Simulation summary

Crystal	Space group	System	Theory	Density of electronic states g(E) within roughly 0.4 eV on either side of the Fermi level [states/eV per atom]	Spin polarisation of the electronic states near the Fermi level [%]	Total spin moment per cell [Bohr magnetons]	Maximum local spin moment [Bohr magnetons]
Fe₇Ir	P4/mmm, No. 123	In dopant on an Ir site (In(Ir)), 1 in 4	DFT (PBEsol)	0.893	16.11	67.3	2.477